TiSiC2 in P3m1
functional: LDA
hole mass (harmonic mean over directions): 0.368 m_e